2H-TaSe2 (P63/mmc), La substituting for Ta, 1 in 8 / vdW-DF-C09 / substitutional energy: 0.16 eV
GaAl4PAs4 (P1), Si substituting for As (site 4 of 4), 1 in 12 / hybrid DFT (HSE06) (remark: doubtful) / substitutional energy: 2.76 eV
RuWO5 (Pmma), N substituting for O (next to 2 Ru), 1 in 20 / hybrid DFT (HSE06) (remark: doubtful: it includes the strain energy of another functional's geometry) / substitutional energy: 2.38 eV
ordered ZnS0.2Te0.8 (Cm, #8), I replacing Te (site 2 of 2), 1/12 substitution / WC (remark: doubtful: it includes the strain energy of another functional's geometry) / substitutional energy: 0.91 eV
intermetallic Sr2ZnGa3Al4 (P-4m2, #115), Cd replacing Ga (4-fold site), 1/12 substitution / hybrid DFT (HSE06) / substitutional energy: 0.48 eV
ordered Ba0.5Ca0.5Ni2Ge (P-6m2, #187), Pt replacing Ni (6-fold site), 1/16 substitution / PET-OMat-S (machine-learned potential) / substitutional energy: -0.66 eV
SnPbLi2S2Se2 (C2, #5), P replacing S, 1/8 substitution / DFT (PBEsol) / substitutional energy: 2.39 eV
ZrTa3Nb4 (P4/mmm), Hf substituting for Zr, 1 in 4 / DFT (r2SCAN) / substitutional energy: -0.07 eV